DFT results

compound & system & method & remark & total-energy difference, final state (relaxed slab, departed species at rest) minus initial state (undisturbed slab, free projectile) [eV] \\
\hline
fluorinated monoclinic HfO2(-111) with 18.3 × 10¹⁴ F atoms/cm² & one impact of a neutral 25 eV Ar atom, incident along the normal, on a line that passes 1.88 Å from F 1.8 Å above the top and 1.18 Å from F 1.2 Å above the top, slab at 0 K & RPBE on r2SCAN geometries & not checked against measurements; a longer run might end differently; one trajectory, not a mean; too near zero to tell its sign & -0.17 \\